First-principles data

Formula; Space group; Functional; Result
ZrNb2Si; Cmcm; DFT (r2SCAN); "Vzz at the Zr nucleus 3.39 ×10²¹ V/m²; η of the EFG at Zr 0.98; absolute value of eQV_zz/h at the zirconium nucleus 14.4 MHz; highest-frequency Zr NQR line 3.83 MHz; Vzz at the Nb nucleus 4.63 ×10²¹ V/m²; η of the EFG at Nb 0.74"
Y2RuSn2; C2/m; DFT (r2SCAN); "Vzz at the Ru nucleus 5.98 ×10²¹ V/m²; η of the EFG at Ru 0.04; absolute value of eQV_zz/h at the ruthenium nucleus 66.5 MHz; highest-frequency Ru NQR line 19.9 MHz"
ZnZr2Se4; Fd-3m; DFT (r2SCAN); "Vzz at the Zn nucleus 0.00 ×10²¹ V/m²; Vzz at the Zr nucleus 2.33 ×10²¹ V/m²; η of the EFG at Zr 0.00; absolute value of eQV_zz/h at the zirconium nucleus 9.91 MHz; highest-frequency Zr NQR line 2.97 MHz; Vzz at the Se nucleus 9.39 ×10²¹ V/m²"
La4NiZn3; P4/mmm; DFT (r2SCAN); "Vzz at the Ni nucleus -0.64 ×10²¹ V/m²; η of the EFG at Ni 0.00; absolute value of eQV_zz/h at the nickel nucleus 2.49 MHz; highest-frequency Ni NQR line 1.25 MHz"
Ca2Zn5Ge; Cmcm; DFT (r2SCAN); "Vzz at the Ge nucleus -4.57 ×10²¹ V/m²; η of the EFG at Ge 0.35; absolute value of eQV_zz/h at the germanium nucleus 21.6 MHz; highest-frequency Ge NQR line 3.57 MHz"
SrCu(SeO3)2; C2/c; DFT (r2SCAN); "Vzz at the Sr nucleus 2.42 ×10²¹ V/m²; η of the EFG at Sr 0.38; absolute value of eQV_zz/h at the strontium nucleus 17.9 MHz; highest-frequency Sr NQR line 2.94 MHz; Vzz at the Cu nucleus -5.99 ×10²¹ V/m²; η of the EFG at Cu 0.21"
BaPd4Ga8; I4/mmm; DFT (r2SCAN); "Vzz at the Ba nucleus 7.36 ×10²¹ V/m²; η of the EFG at Ba 0.00; absolute value of eQV_zz/h at the barium nucleus 42.0 MHz; highest-frequency Ba NQR line 21.0 MHz; Vzz at the Pd nucleus -3.26 ×10²¹ V/m²; η of the EFG at Pd 0.47"
YAsS; P4/nmm; DFT (r2SCAN); "Vzz at the S nucleus -2.52 ×10²¹ V/m²; η of the EFG at S 0.00; absolute value of eQV_zz/h at the sulfur nucleus 4.23 MHz; highest-frequency S NQR line 2.12 MHz"
RhAuAl2; Cm; DFT (r2SCAN); "Vzz at the Rh nucleus 2.09 ×10²¹ V/m²; η of the EFG at Rh 0.26"
Ba2MoO5; I4mm; DFT (r2SCAN); "Vzz at the Ba nucleus 5.41 ×10²¹ V/m²; η of the EFG at Ba 0.82; absolute value of eQV_zz/h at the barium nucleus 30.9 MHz; highest-frequency Ba NQR line 17.1 MHz; Vzz at the Mo nucleus 17.0 ×10²¹ V/m²; η of the EFG at Mo 0.00"
MgCdTeSe; Cc; r2SCAN+rVV10; "Vzz at the Mg nucleus -0.53 ×10²¹ V/m²; η of the EFG at Mg 0.63; absolute value of eQV_zz/h at the magnesium nucleus 2.55 MHz; highest-frequency Mg NQR line 0.717 MHz; Vzz at the Cd nucleus 0.56 ×10²¹ V/m²; η of the EFG at Cd 0.78"
Ba2Cu2In; Cmmm; DFT (r2SCAN); "Vzz at the Ba nucleus -4.79 ×10²¹ V/m²; η of the EFG at Ba 0.28; absolute value of eQV_zz/h at the barium nucleus 27.3 MHz; highest-frequency Ba NQR line 13.8 MHz; Vzz at the Cu nucleus 5.45 ×10²¹ V/m²; η of the EFG at Cu 0.14"